Computed values

When MnPt2O6 in P-31m is calculated with PBEsol+DMFT, the theoretical band gap is 1.5 eV.